rhombohedral O<sub>6</sub>Sb<sub>2</sub>Sn (R3), uniaxially strained by +1.5% along [11-20] by MACE-MPA-0+D3(BJ) (machine-learned potential) -> strain energy -0.264 meV atom⁻¹, axial stress under uniaxial loading (tensile positive) -0.265 GPa
hexagonal close-packed Zr, [0001], [1-100] shear strain component = +1.12% by EAM (force field) -> strain energy 0.442 meV atom⁻¹, shear stress 0.539 GPa
monoclinic ordered Sn<sub>0.5</sub>Ge<sub>0.5</sub> (Cm), (001) in-plane biaxial strain of +1% by GFN1-xTB (tight binding) -> strain energy 2.738 meV atom⁻¹, average in-plane stress (tensile positive) 2.070 GPa
rhombohedral La<sub>4</sub>O<sub>9</sub>Y<sub>2</sub> (R3), +1% biaxial strain in (0001), no Poisson relaxation by DFT-PBEsol -> strain energy 3.259 meV atom⁻¹, average in-plane stress (tensile positive) 3.402 GPa
monoclinic InO<sub>7</sub>ScSi<sub>2</sub> (C2), (010) in-plane biaxial strain of +2% by SevenNet-l3i5 (machine-learned potential) -> strain energy 7.169 meV atom⁻¹, average in-plane stress (tensile positive) 4.685 GPa
hexagonal O<sub>2</sub>Si (P6<sub>2</sub>22), (0001) in-plane biaxial strain of -2% by DFT-PBE -> strain energy 5.333 meV atom⁻¹, average in-plane stress (tensile positive) -2.868 GPa
L12 FeNi<sub>3</sub> (Pm-3m), (001) in-plane biaxial strain of -4.5% by PET-OMat-S (machine-learned potential) -> strain energy 39.50 meV atom⁻¹, average in-plane stress (tensile positive) -14.60 GPa
bronze-phase O<sub>2</sub>Ti, (001) in-plane biaxial strain of +1.6% by DFT-PBE -> strain energy 6.068 meV atom⁻¹, average in-plane stress (tensile positive) 4.973 GPa
Ti2Co3Al3 (P-4m2), +1.5% biaxial strain in the (001) plane, other dimensions held by PET-OMat-S (machine-learned potential) -> strain energy 5.512 meV atom⁻¹, average in-plane stress (tensile positive) 4.273 GPa
orthorhombic AuITe<sub>2</sub> (Pmma), +2.4% biaxial strain in (001), no Poisson relaxation by DFT-PBE -> strain energy 8.720 meV atom⁻¹, average in-plane stress (tensile positive) 1.659 GPa
rhombohedral AlInPSb (R3m), (0001) in-plane biaxial strain of +2% by DFT (r2SCAN) -> strain energy 8.730 meV atom⁻¹, average in-plane stress (tensile positive) 2.477 GPa
Si2GeSn (P-4m2), +0.75% biaxial strain in the (001) plane by DFT (LDA) -> strain energy 0.990 meV atom⁻¹, average in-plane stress (tensile positive) 0.900 GPa
rhombohedral AlO<sub>3</sub>Sc (R3c), (0001) in-plane biaxial strain of +1.6% by rigid-ion Morse (force field) -> strain energy 7.540 meV atom⁻¹, average in-plane stress (tensile positive) 7.373 GPa
HfO<sub>3</sub>TeZr, nanosheet, uniaxial strain ε<sub>xx</sub> = +2%, x ∥ shortest lattice vector by DFT-PBE -> strain energy 3.504 meV atom⁻¹, 2D uniaxial stress σ (positive in tension) 2.642 N/m
orthorhombic ordered In<sub>0.5</sub>Ga<sub>0.5</sub>N (Pmc2<sub>1</sub>), uniaxially strained by +1.5% along [010] by PET-MAD-S 1.6 (machine-learned potential) -> strain energy 2.028 meV atom⁻¹, axial stress under uniaxial loading (tensile positive) 3.271 GPa
trigonal AlB<sub>3</sub>N<sub>2</sub>P<sub>2</sub> (P3m1), (0001) in-plane biaxial strain of -1.2% by PBE+D3(BJ) (remark: doubtful) -> strain energy 6.429 meV atom⁻¹